DFT results

At the r2SCAN+U shifted to the HSE06 gap level, double perovskite TaCrCa₂O₆ shows a refractive index extrapolated to infinite wavelength of 2.07, an electronic dielectric constant of 4.28, a n(589 nm) of 2.12, a zero-frequency electronic birefringence Δn(0) of 0.008, a birefringence at 589 nm of 0.009 and an Abbe's number of 32.
According to r2SCAN+rVV10 shifted to the HSE06 gap, monoclinic Cs₄H₂BrCl in P2/m has a refractive index extrapolated to infinite wavelength of 1.64, an electronic dielectric constant of 2.69, a n(589 nm) of 1.67, a zero-frequency electronic birefringence Δn(0) of 0.007, a birefringence at 589 nm of 0.009 and an Abbe's number of 27.
According to r2SCAN+rVV10 shifted to the HSE06 gap, triclinic C₁₀H₁₂ClNO in P1̄ has a refractive index extrapolated to infinite wavelength of 1.73, an electronic dielectric constant of 3.01, a n(589 nm) of 1.77, a zero-frequency electronic birefringence Δn(0) of 0.287, a birefringence at 589 nm of 0.325 and an Abbe's number of 26.
At the r2SCAN shifted to the HSE06 gap level, monoclinic AlLaGe₂O₇ in P2₁/c shows a refractive index extrapolated to infinite wavelength of 1.80, an electronic dielectric constant of 3.24, a n(589 nm) of 1.82, a zero-frequency electronic birefringence Δn(0) of 0.045, a birefringence at 589 nm of 0.047 and an Abbe's number of 53.
At the r2SCAN+rVV10 shifted to the HSE06 gap level, triclinic C₂₀H₁₁N₃ in P1̄ shows a refractive index extrapolated to infinite wavelength of 2.19, an electronic dielectric constant of 4.79, a n(589 nm) of 3.20, a zero-frequency electronic birefringence Δn(0) of 1.186, a birefringence at 589 nm of 3.047 and a direct absorption onset at α = 1 μm⁻¹ of 2.03 eV.
According to r2SCAN+U+rVV10 shifted to the HSE06 gap, triclinic C₇H₁₄MnO₁₂ in P1̄ has a refractive index extrapolated to infinite wavelength of 1.66, an electronic dielectric constant of 2.76, a n(589 nm) of 1.70, a zero-frequency electronic birefringence Δn(0) of 0.363, a birefringence at 589 nm of 0.421 and an Abbe's number of 19.
According to r2SCAN+rVV10 shifted to the HSE06 gap, monoclinic TlSbH₂F₈ in C2/m has a refractive index extrapolated to infinite wavelength of 1.51, an electronic dielectric constant of 2.28, a n(589 nm) of 1.52, a zero-frequency electronic birefringence Δn(0) of 0.047, a birefringence at 589 nm of 0.050 and an Abbe's number of 50.
According to r2SCAN+rVV10 shifted to the HSE06 gap, monoclinic AuBiS₂ in Pm has a refractive index extrapolated to infinite wavelength of 3.32, an electronic dielectric constant of 11.0, a n(589 nm) of 4.09, a zero-frequency electronic birefringence Δn(0) of 0.355, a birefringence at 589 nm of 0.559 and a direct absorption onset at α = 1 μm⁻¹ of 1.54 eV.